Computed values

Within SevenNet-l3i5 (machine-learned potential), a neutral N interstitial in Y3SeS2 in P-3m1 (24-atom cell, from the pure elements) is found to have a formation energy of -0.13 eV.
Within MS-PBEl, a germanium-for-phosphorus substitution (next to 1 Al and 3 Ga) in Ga2Al3N3P2 in R3m, #160 (site fraction 1/8) is found to have a density of states within about 0.4 eV of the Fermi level of 0.099 states/eV per atom.
Within DFT (LDA), an arsenic-for-bismuth substitution in Sc4BiS2 in P21/m, #11 (site fraction 1/4) is found to have a density of states within about 0.4 eV of the Fermi level of 0.624 states/eV per atom.
Within DFT-r2SCAN, a (100)-oriented D022 TaNi3 surface in I4/mmm, #139 (film 3.6 angstroms in thickness) is found to have a density of states within about 0.2 eV of the Fermi level of 1.300 states/eV per atom.